Crystal, System, Method, Theoretical minimum direct energy gap [eV]
cubic antiperovskite Na3OCl, (111) plane strained biaxially by +2%, HSE06@PBE, 3.541